{"compound": "(01-12)-oriented AuGeAsTe surface", "space_group": "R3m, no. 160", "method": "the study of adsorption in HSE06 (starting from r2SCAN+rVV10's structures)", "remark": "on one of two sides that nearly tie", "COOH adsorption energy (HSE06) [eV]": -0.94}